Computed values

Q: What does DFT-PBEsol give for Au5Al3 [P4/mmm]?
A: The V/N is 16 A^3/atom.